We ran r²SCAN on polar orthorhombic (Pca21) ZrO2 with Eu on 12.5% of the cation sites and compensating vacancies on 3.12% of the O sites (stress-free, one quasi-random Zr28Eu4O62 cell, single domain, axis 1 the long one and 3 along the polarization as counted from fluorite) (remark: not checked against measurements; a more distorted form of the stress-free polar phase is lower; functionals disagree widely) and found that its piezoelectric constant d33 is -1.5 pm/V and its piezoelectric constant d33,f of a clamped film (along c) is -2.42 pm/V.

When polar orthorhombic (Pca21) Hf0.5Zr0.5O2 with Gd on 6.25% of the cation sites, Ti on 3.12% of the cation sites and compensating vacancies on 1.56% of the O sites (stress-free, one quasi-random Zr15Hf14Gd2TiO63 cell, single domain, axis 1 the long one and 3 along the polarization as counted from fluorite) is calculated with LDA (remark: not checked against measurements; uncertain, as one strain is very soft; functionals disagree widely), the piezoelectric constant d33 is -2.4 pm/V.

We ran HSE06 on Pca2₁ Hf0.5Zr0.5O2 with Sc on 12.5% and Mo on 6.25% of the cation sites (stress-free, one quasi-random Hf13Zr13Sc4Mo2O64 cell, single domain, axis 1 the long one and 3 along the polarization as counted from fluorite) (remark: not checked against measurements) and found that its piezoelectric constant d33 is -3.6 pm/V, its piezoelectric constant d31 is -13.1 pm/V, its piezoelectric constant d32 is -2.2 pm/V, its piezoelectric constant d15 is -10.8 pm/V, its piezoelectric constant d24 is 4.6 pm/V and its piezoelectric constant d33,f of a clamped film (along c) is -5.89 pm/V.

We ran LDA on polar orthorhombic (Pca21) Hf0.5Zr0.5O2 with Ca on 3.12% of the cation sites and W on 3.12% of the cation sites (stress-free, one quasi-random Hf15Zr15CaWO64 cell, single domain, axis 1 the long one and 3 along the polarization as counted from fluorite) (remark: not checked against measurements) and found that its piezoelectric constant d33 is -3.0 pm/V, its piezoelectric constant d31 is -1.9 pm/V, its piezoelectric constant d32 is -2.1 pm/V, its piezoelectric constant d15 is -2.0 pm/V, its piezoelectric constant d24 is 8.4 pm/V and its piezoelectric constant d33,f of a clamped film (along c) is -4.39 pm/V.